compound  space group  case  method  theoretical energy gap [eV]
AgNCO  #11  under an applied pressure of 4.5 GPa  GW (G0W0@PBE)  4.77